Computed values

orthorhombic Y3Ge5 (space group #43) (r²SCAN meta-GGA geometry, axes labelled b, c, a from longest to shortest) was studied in LAK + Boltzmann transport with a constant mean free path (remark: the same calculation in r2SCAN missed its lab check; so anisotropic that a polycrystal's value can lie far from the mean), where its Hall carrier density at 295 K from the absolute value of the average Hall coefficient equals 1.02 ×10²² cm⁻³ and its μ_H/λ at 295 K (mean free path λ in nm) equals 2.02 cm²/Vs.